DFT results

Task: estimate the GGA-PBEsol result for Ca4Pt3 (R-3m).
Answer: near-Fermi-level density of states (DOS, window half-width ≈ 0.2 eV) 0.336 states/eV per atom

Task: estimate the LDA result for neutral Zr_i in hexagonal Pt3Ti2Zr3 (P63/mcm) (32-atom host supercell, chemical potentials taken from the elemental phases) (remark: doubtful: it includes the strain energy of another functional's geometry).
Answer: E_f 1.5 eV

Task: estimate the GGA-PBEsol result for Cd_Sb in α-caesium antimony chloride (P-3m1) (25% Cd-doped) (remark: doubtful).
Answer: cell spin magnetic moment 0.312 μB and largest local spin magnetic moment μ_spin 0.027 μB

Q: What does HSE06 give for a monoclinic Mo5Ti3(010) slab (C2/m) (slab thickness = 4.5 Å)?
A: The calculated band-gap energy is 0.0 eV.